Relaxed structures from a DFT study of EtOH adsorbed on α-cristobalite SiO2(101) with 4.9 Si-H per nm²

They can include metastable forms and reference structures, such as a clean host or a free molecule. Learned potentials proposed many of the starting structures, and made any amorphous part.

A slab (C2H22O57Si32), relaxed in r2SCAN+rVV10 with the first 40 atoms held:
113
Lattice="12.8567 0 0 -2.0524 12.6918 0 0 0 29" pbc="T T F"
H 7.08 2.814 5
H 3.353 5.987 5
H -0.375 9.16 5
H 8.755 12.333 5
H 1.73 0.184 5.474
H 10.859 3.357 5.474
H 7.132 6.53 5.474
H 3.405 9.703 5.474
O 5.86 1.102 6.332
O 2.133 4.275 6.332
O 11.262 7.448 6.332
O 7.535 10.621 6.332
Si 6.589 2.542 6.355
Si 2.862 5.715 6.355
Si -0.866 8.888 6.355
Si 8.264 12.061 6.355
Si 2.254 0.294 6.843
O 9.267 0.518 6.773
Si 11.383 3.467 6.843
O 5.539 3.691 6.773
Si 7.656 6.64 6.843
O 1.812 6.864 6.773
Si 3.929 9.813 6.843
O 10.941 10.037 6.773
O 0 2.816 6.898
O 9.129 5.989 6.898
O 5.402 9.162 6.898
O 1.675 12.335 6.898
Si 5.232 0.017 7.345
O 2.383 1.84 7.29
Si 1.505 3.19 7.345
O 11.512 5.013 7.29
Si 10.634 6.363 7.345
O 7.785 8.186 7.29
Si 6.907 9.536 7.345
O 4.058 11.358 7.29
O 7.806 2.577 7.414
O 4.078 5.75 7.414
O 0.351 8.923 7.414
O 9.48 12.096 7.414
Si 9.104 1.718 7.846
Si 5.377 4.892 7.845
Si 1.65 8.065 7.845
Si 10.777 11.239 7.842
O 10.408 2.673 7.866
O 6.681 5.847 7.865
O 2.954 9.018 7.864
O -0.774 12.191 7.866
O 5.266 0.638 8.837
O 1.53 3.816 8.836
O 10.671 6.987 8.836
O 6.945 10.168 8.833
O 8.902 1.122 9.331
O 5.18 4.296 9.329
O 1.448 7.471 9.329
O 10.561 10.649 9.329
Si 4.728 0.334 10.327
O 0.268 2.066 10.314
Si 0.988 3.515 10.326
O 9.423 5.248 10.342
Si 10.147 6.691 10.331
O 5.716 8.423 10.341
Si 6.421 9.874 10.328
O 1.966 11.577 10.328
Si 9.525 1.256 10.816
O 3.669 1.474 10.759
Si 5.804 4.427 10.814
O -0.079 4.641 10.772
O 3.571 6.954 10.833
Si 2.086 7.59 10.81
O 9.082 7.826 10.763
O -0.171 10.131 10.824
Si -1.643 10.781 10.798
O 5.361 11.006 10.769
O 10.995 0.591 10.871
O 7.279 3.771 10.867
Si 12.497 0.98 11.337
O 9.673 2.802 11.266
Si 8.78 4.149 11.345
O 5.951 5.972 11.268
Si 5.063 7.324 11.336
O 2.212 9.134 11.272
Si 1.325 10.483 11.346
O -1.523 12.318 11.277
O 5.945 0.386 11.391
O 2.208 3.547 11.386
O 11.373 6.756 11.386
O 7.655 9.933 11.375
O 8.554 0.476 11.841
Si 3.514 2.691 11.825
O 4.826 3.638 11.826
Si -0.197 5.865 11.841
O 1.149 6.752 11.811
Si 8.931 9.044 11.822
O 10.278 9.952 11.831
Si 5.192 12.219 11.836
H 12.516 1.509 12.709
H 8.79 4.665 12.722
H 5.061 7.839 12.714
H 1.334 11.037 12.706
H -1.007 8.772 12.846
H 3.325 2.176 13.185
H -0.408 5.352 13.196
H 8.737 8.539 13.186
H 4.999 11.7 13.194
O -0.319 8.746 13.52
H -0.761 10.693 14.105
C -0.669 9.685 14.534
H 11.217 9.426 14.975
H 1.377 9.923 15.141
C 0.415 9.659 15.583
H 0.501 8.661 16.015
H 0.194 10.367 16.382

A slab (C2H22O57Si32), relaxed in r2SCAN+rVV10 with the first 40 atoms held:
113
Lattice="12.8567 0 0 -2.0524 12.6918 0 0 0 29" pbc="T T F"
H 7.08 2.814 5
H 3.353 5.987 5
H -0.375 9.16 5
H 8.755 12.333 5
H 1.73 0.184 5.474
H 10.859 3.357 5.474
H 7.132 6.53 5.474
H 3.405 9.703 5.474
O 5.86 1.102 6.332
O 2.133 4.275 6.332
O 11.262 7.448 6.332
O 7.535 10.621 6.332
Si 6.589 2.542 6.355
Si 2.862 5.715 6.355
Si -0.866 8.888 6.355
Si 8.264 12.061 6.355
Si 2.254 0.294 6.843
O 9.267 0.518 6.773
Si 11.383 3.467 6.843
O 5.539 3.691 6.773
Si 7.656 6.64 6.843
O 1.812 6.864 6.773
Si 3.929 9.813 6.843
O 10.941 10.037 6.773
O 0 2.816 6.898
O 9.129 5.989 6.898
O 5.402 9.162 6.898
O 1.675 12.335 6.898
Si 5.232 0.017 7.345
O 2.383 1.84 7.29
Si 1.505 3.19 7.345
O 11.512 5.013 7.29
Si 10.634 6.363 7.345
O 7.785 8.186 7.29
Si 6.907 9.536 7.345
O 4.058 11.358 7.29
O 7.806 2.577 7.414
O 4.078 5.75 7.414
O 0.351 8.923 7.414
O 9.48 12.096 7.414
Si 9.104 1.719 7.845
Si 5.376 4.892 7.845
Si 1.65 8.065 7.844
Si 10.778 11.238 7.845
O 10.407 2.674 7.865
O 6.68 5.846 7.865
O 2.954 9.019 7.866
O -0.774 12.191 7.865
O 5.256 0.638 8.838
O 1.531 3.822 8.83
O 10.668 6.992 8.834
O 6.946 10.169 8.832
O 8.901 1.124 9.329
O 5.171 4.301 9.329
O 1.46 7.471 9.335
O 10.574 10.643 9.329
Si 4.697 0.376 10.33
O 0.236 2.095 10.313
Si 0.981 3.529 10.317
O 9.392 5.269 10.333
Si 10.12 6.71 10.323
O 5.632 8.442 10.281
Si 6.377 9.878 10.312
O 1.898 11.63 10.341
O -0.072 4.682 10.738
O 9.069 7.859 10.745
O 5.33 11.03 10.735
Si 9.512 1.266 10.818
O 3.668 1.541 10.75
Si 5.79 4.44 10.816
Si 2.061 7.622 10.825
Si -1.677 10.793 10.82
O 10.981 0.601 10.889
O 7.264 3.786 10.874
O 3.531 6.96 10.939
O -0.211 10.122 10.899
O 5.938 5.996 11.245
Si 12.488 0.996 11.339
O 9.659 2.816 11.256
Si 8.767 4.164 11.341
Si 5.057 7.35 11.33
O 2.187 9.17 11.268
O -1.525 12.342 11.253
O 5.914 0.393 11.396
O 2.191 3.572 11.379
O 11.338 6.759 11.387
O 7.573 9.893 11.4
Si 1.293 10.521 11.353
O 8.528 0.49 11.833
O 4.82 3.669 11.839
Si -0.232 5.876 11.824
O 1.099 6.811 11.843
Si 8.894 9.057 11.828
O 10.187 10.027 11.835
Si 5.169 12.228 11.821
Si 3.497 2.733 11.859
H 12.519 1.519 12.713
H 8.789 4.679 12.719
H 5.134 7.897 12.693
H 1.322 11.029 12.732
H 2.536 5.451 13.039
H 3.313 2.144 13.183
H -0.424 5.35 13.177
H 8.714 8.523 13.182
H 4.986 11.688 13.172
O 2.829 4.887 13.765
H 4.714 5.74 13.952
H 3.001 7.589 14.125
C 3.786 5.616 14.526
C 3.254 6.958 14.982
H 4.021 4.983 15.384
H 2.353 6.829 15.584
H 4 7.49 15.577

A slab (C2H22O57Si32), relaxed in r2SCAN+rVV10 with the first 40 atoms held:
113
Lattice="12.8567 0 0 -2.0524 12.6918 0 0 0 29" pbc="T T F"
H 7.08 2.814 5
H 3.353 5.987 5
H -0.375 9.16 5
H 8.755 12.333 5
H 1.73 0.184 5.474
H 10.859 3.357 5.474
H 7.132 6.53 5.474
H 3.405 9.703 5.474
O 5.86 1.102 6.332
O 2.133 4.275 6.332
O 11.262 7.448 6.332
O 7.535 10.621 6.332
Si 6.589 2.542 6.355
Si 2.862 5.715 6.355
Si -0.866 8.888 6.355
Si 8.264 12.061 6.355
Si 2.254 0.294 6.843
O 9.267 0.518 6.773
Si 11.383 3.467 6.843
O 5.539 3.691 6.773
Si 7.656 6.64 6.843
O 1.812 6.864 6.773
Si 3.929 9.813 6.843
O 10.941 10.037 6.773
O 0 2.816 6.898
O 9.129 5.989 6.898
O 5.402 9.162 6.898
O 1.675 12.335 6.898
Si 5.232 0.017 7.345
O 2.383 1.84 7.29
Si 1.505 3.19 7.345
O 11.512 5.013 7.29
Si 10.634 6.363 7.345
O 7.785 8.186 7.29
Si 6.907 9.536 7.345
O 4.058 11.358 7.29
O 7.806 2.577 7.414
O 4.078 5.75 7.414
O 0.351 8.923 7.414
O 9.48 12.096 7.414
Si 9.104 1.719 7.845
Si 5.377 4.892 7.845
Si 1.649 8.066 7.842
Si 10.778 11.238 7.845
O 10.408 2.674 7.865
O 6.681 5.846 7.864
O 2.954 9.018 7.866
O -0.774 12.191 7.865
O 5.252 0.643 8.837
O 1.539 3.818 8.833
O 10.672 6.995 8.833
O 6.941 10.158 8.837
O 8.906 1.122 9.329
O 5.174 4.298 9.327
O 1.444 7.473 9.331
O 10.576 10.642 9.33
Si 4.709 0.351 10.329
O 0.277 2.078 10.329
Si 1.008 3.518 10.325
O 9.433 5.253 10.335
Si 10.141 6.703 10.325
O 5.675 8.412 10.321
Si 6.395 9.858 10.325
O 1.934 11.595 10.323
Si 9.527 1.255 10.815
O 3.65 1.482 10.778
O 7.293 3.78 10.837
Si 5.81 4.42 10.809
O -0.057 4.657 10.754
Si 2.082 7.61 10.806
O 9.083 7.838 10.764
Si -1.661 10.778 10.817
O 5.341 11.002 10.754
O 11 0.596 10.872
O 3.55 6.953 10.868
O -0.192 10.111 10.877
Si 12.503 0.98 11.34
O 9.676 2.802 11.264
Si 8.786 4.152 11.334
O 5.942 5.966 11.264
Si 5.058 7.317 11.35
O 2.2 9.15 11.276
Si 1.31 10.503 11.342
O -1.512 12.325 11.263
O 5.933 0.38 11.387
O 2.228 3.578 11.382
O 11.37 6.758 11.379
O 7.609 9.9 11.393
O 8.549 0.471 11.828
Si 3.521 2.708 11.849
O 4.868 3.594 11.814
Si -0.208 5.869 11.818
O 1.134 6.785 11.833
Si 8.913 9.048 11.835
O 10.22 10.001 11.839
Si 5.184 12.215 11.824
H 12.52 1.5 12.716
H 8.789 4.668 12.712
H 5.089 7.86 12.713
H 1.33 11.025 12.717
H 2.646 5.703 12.932
H 3.314 2.187 13.201
H -0.399 5.359 13.181
H 8.725 8.525 13.192
H 4.996 11.695 13.182
O 3.273 5.41 13.603
H 1.993 7.733 14.299
C 2.751 5.792 14.873
H 3.652 7.751 14.915
H 1.765 5.335 15.032
C 2.668 7.297 15.039
H 3.431 5.362 15.61
H 2.29 7.555 16.031

A slab (C2H22O57Si32), relaxed in r2SCAN+rVV10 with the first 40 atoms held:
113
Lattice="12.8567 0 0 -2.0524 12.6918 0 0 0 29" pbc="T T F"
H 7.08 2.814 5
H 3.353 5.987 5
H -0.375 9.16 5
H 8.755 12.333 5
H 1.73 0.184 5.474
H 10.859 3.357 5.474
H 7.132 6.53 5.474
H 3.405 9.703 5.474
O 5.86 1.102 6.332
O 2.133 4.275 6.332
O 11.262 7.448 6.332
O 7.535 10.621 6.332
Si 6.589 2.542 6.355
Si 2.862 5.715 6.355
Si -0.866 8.888 6.355
Si 8.264 12.061 6.355
Si 2.254 0.294 6.843
O 9.267 0.518 6.773
Si 11.383 3.467 6.843
O 5.539 3.691 6.773
Si 7.656 6.64 6.843
O 1.812 6.864 6.773
Si 3.929 9.813 6.843
O 10.941 10.037 6.773
O 0 2.816 6.898
O 9.129 5.989 6.898
O 5.402 9.162 6.898
O 1.675 12.335 6.898
Si 5.232 0.017 7.345
O 2.383 1.84 7.29
Si 1.505 3.19 7.345
O 11.512 5.013 7.29
Si 10.634 6.363 7.345
O 7.785 8.186 7.29
Si 6.907 9.536 7.345
O 4.058 11.358 7.29
O 7.806 2.577 7.414
O 4.078 5.75 7.414
O 0.351 8.923 7.414
O 9.48 12.096 7.414
Si 9.104 1.719 7.844
Si 5.376 4.894 7.845
Si 1.65 8.065 7.846
Si 10.778 11.238 7.844
O 10.408 2.673 7.866
O 6.683 5.843 7.865
O 2.952 9.021 7.864
O -0.775 12.192 7.865
O 5.271 0.639 8.836
O 1.534 3.816 8.836
O 10.666 6.985 8.837
O 6.943 10.168 8.832
O 8.896 1.125 9.328
O 5.168 4.311 9.336
O 1.451 7.474 9.333
O 10.572 10.645 9.329
Si 4.703 0.354 10.317
O 0.222 2.108 10.325
Si 0.97 3.54 10.32
O 9.362 5.271 10.325
Si 10.103 6.709 10.322
O 5.636 8.423 10.274
Si 6.368 9.862 10.308
O 1.88 11.627 10.31
O 3.67 1.528 10.724
O -0.065 4.702 10.741
O 9.058 7.867 10.733
O 5.319 11.018 10.728
Si 9.498 1.268 10.82
Si 5.78 4.47 10.822
Si 2.059 7.631 10.825
Si -1.686 10.795 10.822
O 10.969 0.608 10.899
O 7.242 3.792 10.9
O 3.525 6.974 10.91
O -0.221 10.125 10.907
O -1.535 12.348 11.249
Si 12.476 1 11.343
O 9.638 2.818 11.259
Si 8.753 4.171 11.347
O 5.92 6.009 11.282
O 2.192 9.185 11.251
Si 1.288 10.524 11.341
O 5.897 0.37 11.406
O 2.181 3.565 11.394
O 11.305 6.744 11.402
Si 5.032 7.369 11.363
O 7.563 9.898 11.399
O 8.51 0.488 11.828
Si 3.493 2.713 11.811
O 4.794 3.685 11.847
Si -0.234 5.901 11.825
O 1.061 6.866 11.837
Si 8.882 9.058 11.824
O 10.175 10.032 11.835
Si 5.162 12.209 11.82
H 12.514 1.517 12.72
H 8.791 4.689 12.723
H 5.12 7.991 12.685
H 1.33 11.053 12.713
H 3.315 2.181 13.168
H -0.414 5.361 13.178
H 8.708 8.517 13.175
H 4.988 11.672 13.173
H 4.564 4.979 13.489
H 2.292 5.02 13.667
O 4.21 5.8 13.85
C 2.931 5.511 14.412
H 2.48 6.48 14.631
H 3.485 3.698 15.449
C 3.033 4.669 15.667
H 2.043 4.49 16.092
H 3.648 5.171 16.415
